Mg3ZrIr4 [Im-3m, #229] was studied in r2SCAN, where its mean Bader basin volume (Mg) equals 4.9 Å³, its mean Bader basin volume (Zr) equals 11.6 Å³ and its mean Bader basin volume (Ir) equals 24.4 Å³. MnNb4O12 [P1, #1] was studied in r2SCAN+U, where its mean Bader basin volume (Mn) equals 6.7 Å³, its mean Bader basin volume (Nb) equals 9.3 Å³ and its mean Bader basin volume (O) equals 14.0 Å³. CsBiHgCl6 [P312, #149] was studied in r2SCAN+rVV10, where its mean Bader basin volume (Cs) equals 39.8 Å³, its mean Bader basin volume (Bi) equals 20.5 Å³, its mean Bader basin volume (Hg) equals 19.9 Å³ and its mean Bader basin volume (Cl) equals 34.3 Å³. Within r2SCAN, Mn4SnS8 [R-3m, #166] is found to have a mean Bader basin volume (Mn) of 9.6 Å³, a mean Bader basin volume (Sn) of 19.1 Å³ and a mean Bader basin volume (S) of 26.2 Å³. TiNb2Pd [F-43m] was studied in r2SCAN, where its mean Bader basin volume (Ti) equals 10.9 Å³, its mean Bader basin volume (Nb) equals 17.4 Å³ and its mean Bader basin volume (Pd) equals 20.6 Å³. Within r2SCAN, Ca2AlGe [Amm2, #38] is found to have a mean Bader basin volume (Ca) of 16.0 Å³, a mean Bader basin volume (Al) of 31.3 Å³ and a mean Bader basin volume (Ge) of 42.1 Å³. Sr3YTe4 [Cmmm, #65] was studied in r2SCAN+rVV10, where its mean Bader basin volume (Sr) equals 20.2 Å³, its mean Bader basin volume (Y) equals 18.1 Å³ and its mean Bader basin volume (Te) equals 49.1 Å³. Within r2SCAN, ZrNiSi [Pnma, #62] is found to have a mean Bader basin volume (Zr) of 13.6 Å³, a mean Bader basin volume (Ni) of 13.8 Å³ and a mean Bader basin volume (Si) of 17.1 Å³. TiPd6Hg [P4/mmm, #123] was studied in r2SCAN, where its mean Bader basin volume (Ti) equals 9.4 Å³, its mean Bader basin volume (Pd) equals 16.1 Å³ and its mean Bader basin volume (Hg) equals 17.6 Å³. CrRhPt [C2/m, #12] was studied in r2SCAN, where its mean Bader basin volume (Cr) equals 9.6 Å³, its mean Bader basin volume (Rh) equals 15.2 Å³ and its mean Bader basin volume (Pt) equals 17.1 Å³. K5O2Cl [I4/mcm] was studied in r2SCAN, where its mean Bader basin volume (K) equals 21.0 Å³, its mean Bader basin volume (O) equals 20.5 Å³ and its mean Bader basin volume (Cl) equals 41.0 Å³. Cs2PO3F (cesium monofluorophosphate) [Pnma, #62] was studied in r2SCAN, where its mean Bader basin volume (Cs) equals 35.4 Å³, its mean Bader basin volume (P) equals 3.0 Å³, its mean Bader basin volume (O) equals 18.5 Å³ and its mean Bader basin volume (F) equals 17.3 Å³. Within r2SCAN+U, CaLaMnNbO6 [Pc] is found to have a mean Bader basin volume (Ca) of 12.1 Å³, a mean Bader basin volume (La) of 18.2 Å³, a mean Bader basin volume (Mn) of 11.8 Å³, a mean Bader basin volume (Nb) of 9.6 Å³ and a mean Bader basin volume (O) of 14.4 Å³. Y3Pd2CuAl3 [P-62m, #189] was studied in r2SCAN, where its mean Bader basin volume (Y) equals 15.5 Å³, its mean Bader basin volume (Pd) equals 27.9 Å³, its mean Bader basin volume (Cu) equals 24.9 Å³ and its mean Bader basin volume (Al) equals 16.1 Å³. Rb3TlPu2Te6 [C2/m, #12] was studied in r2SCAN+rVV10, where its mean Bader basin volume (Rb) equals 30.3 Å³, its mean Bader basin volume (Tl) equals 30.9 Å³, its mean Bader basin volume (Pu) equals 22.8 Å³ and its mean Bader basin volume (Te) equals 49.6 Å³. CaIrN [P42/mmc] was studied in r2SCAN, where its mean Bader basin volume (Ca) equals 12.5 Å³, its mean Bader basin volume (Ir) equals 24.9 Å³ and its mean Bader basin volume (N) equals 12.3 Å³. Tl2Ba4Cu2HgO10 [I4/mmm, #139] was studied in r2SCAN+U, where its mean Bader basin volume (Tl) equals 19.3 Å³, its mean Bader basin volume (Ba) equals 23.3 Å³, its mean Bader basin volume (Cu) equals 10.0 Å³, its mean Bader basin volume (Hg) equals 31.9 Å³ and its mean Bader basin volume (O) equals 14.0 Å³. Mn5Co24 [I-43m, #217] was studied in r2SCAN, where its mean Bader basin volume (Mn) equals 10.8 Å³ and its mean Bader basin volume (Co) equals 11.5 Å³. AlVO4 (aluminium vanadate) [P-1, #2] was studied in r2SCAN, where its mean Bader basin volume (Al) equals 3.3 Å³, its mean Bader basin volume (V) equals 7.4 Å³ and its mean Bader basin volume (O) equals 15.0 Å³. C14H9ClN2O2 [P21, #4] was studied in r2SCAN+rVV10, where its mean Bader basin volume (C) equals 9.9 Å³, its mean Bader basin volume (H) equals 6.0 Å³, its mean Bader basin volume (O) equals 15.6 Å³, its mean Bader basin volume (N) equals 15.2 Å³ and its mean Bader basin volume (Cl) equals 29.4 Å³. ordered Mg0.5Zn2.5Au [Immm, #71] was studied in r2SCAN, where its mean Bader basin volume (Mg) equals 6.8 Å³, its mean Bader basin volume (Au) equals 26.0 Å³ and its mean Bader basin volume (Zn) equals 15.5 Å³. KTl2PuCl6 [P21/c, #14] was studied in r2SCAN+U, where its mean Bader basin volume (K) equals 21.5 Å³, its mean Bader basin volume (Tl) equals 33.4 Å³, its mean Bader basin volume (Pu) equals 20.4 Å³ and its mean Bader basin volume (Cl) equals 35.3 Å³. Within r2SCAN, V3MoB4 [Pmm2, #25] is found to have a mean Bader basin volume (V) of 8.9 Å³, a mean Bader basin volume (Mo) of 12.8 Å³ and a mean Bader basin volume (B) of 8.8 Å³. Rb3Y(IO3)6 [P-1, #2] was studied in r2SCAN, where its mean Bader basin volume (Rb) equals 26.2 Å³, its mean Bader basin volume (Y) equals 12.7 Å³, its mean Bader basin volume (I) equals 16.5 Å³ and its mean Bader basin volume (O) equals 17.1 Å³.